Calculated properties

In experiments on Cr3Si (A15, Pm-3n), the band gap is 0 eV (metallic, no gap). Calculations on A15 trichromium silicide (no spin) with DFT (r2SCAN) yield a calculated E_gap of 0.00 eV.

Calculations on Ba5Sb3Br (P63/mcm) with r2SCAN+rVV10 yield a calculated E_gap of 0.48 eV.

Calculations on TlInTeO6 (P321) with DFT (r2SCAN) yield a calculated E_gap of 0.99 eV.

With r2SCAN+rVV10, we obtain for Y₈CN₃ (R3̄m) a calculated E_gap of 0.00 eV.

Calculations on ZnGa₆GeP₈ (P4̄2m) with DFT (r2SCAN) yield a calculated E_gap of 1.26 eV.

Calculations on Ba₂CdSiF₂ (P6₃/mmc) with hybrid DFT (HSE06) yield a calculated E_gap of 0.89 eV.

With DFT (r2SCAN), we obtain for ZrNb₂AlC₂ (Cmcm) a calculated E_gap of 0.00 eV.

With DFT (r2SCAN), we obtain for TaNbN₂ (P6̄m2) a calculated E_gap of 0.00 eV.

With DFT (r2SCAN), we obtain for Bi₂Re₃O₁₂ (Aea2) a calculated E_gap of 0.00 eV.

When ScRe2 (P63/mmc) is measured, the band gap is 0 eV (MgZn2 type, a metal, no gap). Calculations on MgZn2-type ScRe₂ with DFT (r2SCAN) yield a calculated E_gap of 0.00 eV.

With DFT (r2SCAN), we obtain for LiPaN₂ (I4₁/amd) a calculated E_gap of 2.00 eV.

Calculations on Na₃CuTa₄O₁₂ (P4₂/nmc) with DFT (r2SCAN) yield a calculated E_gap of 0.20 eV.

Calculations on SrCaMn₂O₆ (P2₁/m) with hybrid DFT (HSE06) yield a calculated E_gap of 2.18 eV.

With DFT (r2SCAN), we obtain for Ti₆Ga₃N₂ (P6₃/mcm) a calculated E_gap of 0.00 eV.

With G0W0 with spin-orbit coupling, we obtain for Rb₄Ge₉ (I4mm) a calculated E_gap of 1.95 eV.

Calculations on aluminum tantalate (P2/c) with DFT (r2SCAN) yield a calculated E_gap of 4.23 eV.